Calculated properties

| Compound | Space group | System | Functional | Remark | Result |
|---|---|---|---|---|---|
| orthorhombic Sc<sub>2</sub>AlN<sub>3</sub> | Immm, orthorhombic | - | LDA | doubtful: it includes the strain energy of another functional's geometry | ΔE<sub>f</sub> -2.06 eV per atom |
| monoclinic ordered Hf<sub>0.5</sub>Ti<sub>0.5</sub>Si | P2<sub>1</sub>/m, monoclinic | (0 1 0) facet, film thickness 9.3 Å | PBE | - | average nearest-neighbor distance ⟨d<sub>NN</sub>⟩ 2.509 Å; separation of the film's two opposite outermost atomic planes 7.629 Å; shortest interatomic distance d<sub>min</sub> 2.396 Å |